tetragonal CdCu2SiS4 in I-42m, tetragonal / r²SCAN+SOC / mean electron mass 0.21 electron masses
trigonal RhPCl2 in P3m1, trigonal / HLE17 / mean electron mass 0.80 electron masses
γ-tin nitride / r²SCAN / mean electron mass 0.11 electron masses
Mg2ZnS2Se in Cmc21 / HISS / mean electron mass 0.23 electron masses
orthorhombic magnesium zinc oxide MgZn4O5 in Immm, orthorhombic / BLYP / mean electron mass 0.23 electron masses
NaTl2CrCl6 in P-3m1 / r²SCAN+rVV10 / mean electron mass 1.72 electron masses
rhombohedral TiSiC2 in R3m, rhombohedral / r²SCAN / mean electron mass 0.83 electron masses
monoclinic Bi4S3O3 in Cc, monoclinic / BLYP+D3(BJ) / mean electron mass 0.93 electron masses
monoclinic GaIn7Se5S3 in Pm, monoclinic, free-standing 2D crystal, layer count 2 / PBEsol+D3(BJ) / mean electron mass 0.17 electron masses
trigonal barium zirconium niobium oxide BaZrNb2O8 in P-3m1, trigonal / GGA-PBEsol / mean electron mass 0.96 electron masses
triclinic Bi3Sb3S4Te5 in P1, triclinic, free-standing 2D crystal, 1-layer-thick film / r²SCAN+D3(BJ) / mean electron mass 0.16 electron masses
monoclinic NaAsS2 in C2/c, monoclinic / r²SCAN+rVV10 / mean electron mass 0.42 electron masses
rhombohedral lithium barium arsenide Li4BaAs2 in R-3m, rhombohedral / HISS / mean electron mass 0.41 electron masses
rhombohedral Lu3Te2SeH3 in R32, rhombohedral / WC (remark: doubtful) / mean electron mass 0.23 electron masses
monoclinic CdMgTeS in Cm, monoclinic / GGA-PBEsol / mean electron mass 0.15 electron masses
trigonal NaGeBiTe3 in P3m1, trigonal / GGA-PBEsol / mean electron mass 0.16 electron masses